DFT results

r2SCAN and r2SCAN+rVV10 run on AsSe₂ (space group C2, #5) (remark: signs depend on the cell's orientation) finished: EO coefficient r22 = 20.4 pm/V, EO coefficient r12 = 1.59 pm/V, EO coefficient r32 = 1.29 pm/V, EO coefficient r43 = 0.87 pm/V, EO coefficient r52 = 0.65 pm/V, EO coefficient r41 = 0.44 pm/V